{"formula": "amorphous Al2O3 with 7.2 F per nm²", "case": "Cl atom (in Cl3Hf; bonded to Hf; Cl-Hf 2.33 Å) of reacted HfCl4 (split into Cl3Hf (on F and O) and Cl (on Al)), coverage 0.90 per nm²", "xc": "HSE06 ΔSCF on r²SCAN+rVV10 geometries", "remark": "not checked against measurements; one small patch, and a learned potential made the glass; the surface is metastable, as it has a lower form; other products may be lower", "Cl 2p3/2 binding energy minus that of Cl bonded to Hf in gaseous HfCl₄ [eV]": -0.80}
{"formula": "CH₃-functionalized α-cristobalite SiO₂(101) with 4.9 Si–CH₃ sites/nm²", "case": "Cl atom (bonded to Al) of intact adsorbed AlMe2Cl, surface concentration Γ = 0.61 nm⁻²", "xc": "r²SCAN ΔSCF on r²SCAN+rVV10 geometries", "remark": "not checked against measurements", "core-level Cl 2p3/2 binding-energy shift (relative to Cl bonded to Al in gaseous AlMe2Cl) [eV]": -2.04, "initial-state part of the Cl 2p3/2 shift (relative to Cl bonded to Al in gaseous AlMe2Cl) [eV]": -1.14, "final-state (screening) part of the Cl 2p3/2 shift (relative to Cl bonded to Al in gaseous AlMe2Cl) [eV]": -0.90}
{"formula": "HfO₂ (amorphous, 6.7 surface OH per nm²)", "case": "Cl atom (bonded to B, and to Hf of the surface) of intact adsorbed BCl3, surface concentration Γ = 0.84 nm⁻²", "xc": "r²SCAN ΔSCF on r²SCAN+rVV10 geometries", "remark": "not checked against measurements; one small patch, and a learned potential made the glass; a bond of the surface opens", "Cl 2p3/2 binding energy minus that of Cl bonded to B in gaseous BCl₃ [eV]": -3.31, "initial-state part of BE(Cl 2p3/2) − BE(2p3/2 of B-bonded Cl in BCl₃ gas) [eV]": -1.69, "Cl 2p3/2 final-state shift (screening part only) vs. B-bonded Cl in BCl₃(g) [eV]": -1.62}
{"formula": "bare Ir(111)", "case": "Cl atom (in Cl3Si; bonded to Si; one of 2 alike) of reacted SiCl4 (split into Cl3Si (on Ir) and Cl (on Ir)), coverage 0.98 per nm²", "xc": "RPBE ΔSCF on r²SCAN+rVV10 geometries", "remark": "not checked against measurements; other products may be lower", "ΔEB(Cl 2p3/2) relative to Si-bonded Cl in SiCl₄ gas with the surface's pre-adsorption work function added [eV]": -2.35}